{"compound": "pristine Rh(111)", "system": "Si atom (bonded to H and 3 Cl) of intact adsorbed SiHCl3, 1.01 nm⁻² coverage", "method": "r²SCAN+rVV10", "remark": "at best metastable, as a reacted form is lower", "bond length Si-H [Å]": 1.47, "bond length Si-Cl [Å]": 2.04, "height above the adsorbate-free surface's top heavy atom [Å]": 3.5}
{"compound": "hydroxylated anatase TiO2(001), with 4.7 terminal OH per nm²", "system": "Si atom (bonded to 3 H and N; one of 2 alike) of intact adsorbed trisilylamine, coverage 0.78 per nm²", "method": "r²SCAN+rVV10", "remark": "the real surface's full reconstruction is left out", "bond length Si-H [Å]": 1.48, "bond length Si-N [Å]": 1.77, "height above the adsorbate-free surface's top heavy atom [Å]": 1.4}
{"compound": "Si(100)(2×1) with 0.5 ML OH and 0.5 ML H paired on each dimer, with OH confined to one side of the row", "system": "surface Si atom (bonded to H and 2 Si, and to O of the adsorbate; 1.4 Å below the adsorbate-free surface's top heavy atom) beside reacted SOCl2 (split into Cl2S (with no bond to the surface) and O (on Si)), 0.85 nm⁻² coverage", "method": "r²SCAN+rVV10", "remark": "the surface is metastable, as it has a lower form; other products may be lower", "bond length Si-H [Å]": 1.49, "bond length Si-Si [Å]": 2.35, "bond length Si-O (to the adsorbate) [Å]": 1.65}